compound, space group, system, functional, result
Au3In2Sn, P21/m, "(010) face, 3.8 Å film", HSE03, workfunction 4.2 eV
Hf3Pt2PdZnIn2, -, "(010)-oriented slab, about 13 Å thick ({10-10} on the underlying hexagonal axes), with Tl for the outermost In", DFT-PBEsol, mean nearest-neighbour distance 2.663 Å; z_max − z_min of the atomic positions 11.15 Å; distance from a substituted site to the nearest host atom in the film 2.773 Å
Pd8SnPb3, Pm, -, DFT-PBEsol, mean atomic volume 17 A^3/atom
LaPdSn, P-62m, "(10-10) face, 6.6 Å film", PBEsol+DMFT, max. long-lived d moment (PM state) 0.015 μ_B; maximum instantaneous local moment of a d shell 0.764 μ_B; quasiparticle mass renormalisation 1.004
KZnP, -, "(11-20)-oriented slab, about 8 Å thick, with Cs for the outermost K", PBEsol+D3(BJ), ionisation energy 3.0 eV
Zr8Ga4CN3, P-3m1, "neutral Zr vacancy (site 1 of 4), 48-atom cell", DFT-HSE06, density of states N(E) averaged over approximately EF ± 0.4 eV 0.290 states/eV per atom
Hf2SnSe6, -, "Pb substituting for Sn in a sheet, 1 in 4", r2SCAN-L, electron affinity 5.8 eV
SrAg2Zn, R3m, "(11-20) face, 6.8 Å film", DFT-HSE06, theoretical bandgap energy 0.0 eV
In3Ga3P2SbAs3, P1, -, evGW0@r2SCAN, theoretical bandgap energy 0.8 eV
Ag3AuSn4, Cmce, -, DFT-r2SCAN, mass per unit volume 8.940 g/cm^3; mean nearest-neighbour distance 2.834 Å; length of lattice vector a 8.663 Å; unit cell dimension b 15.29 Å; lattice parameter c 5.582 Å; mean Au–neighbor distance (8 nearest neighbors) 2.856 Å
IrIn6, P4/mmm, "indium-site germanium (Ge_In) (site 1 of 3), 1 in 24", PET-MAD-S 1.6 (machine-learned potential), substitution energy 0.3 eV
BeH2, I-42d, "(110) face, 8.3 Å film", DFT-r2SCAN, electron affinity 3.3 eV
LaAuS2, Pbcm, "sulfur-site chlorine (Cl_S) (5-fold site), 1 in 16", r2SCAN+rVV10, theoretical maximum gap around the Fermi energy 1.423 eV; theoretical energy of the lowest unoccupied state relative to the highest occupied state 0.000 eV
Fe5Sb4, I4/m, "(110) face, 19.6 Å film", DFT-PBEsol, density of states N(E) averaged over approximately EF ± 0.2 eV 0.979 states/eV per atom; near-EF spin polarization -32.61 %; largest on-site spin moment 2.084 μ_B
Sr2Ag3Zn4Sn, C222, "zinc-site nickel (Ni_Zn) (site 1 of 3), 1 in 12", SG4, density of states N(E) averaged over approximately EF ± 0.4 eV 0.463 states/eV per atom
SrZrCu10, Pmmm, "neutral missing copper atom (V_Cu) (site 2 of 5), 24-atom cell, from the pure elements", PET-OMAD-S (machine-learned potential), ΔEf 1.0 eV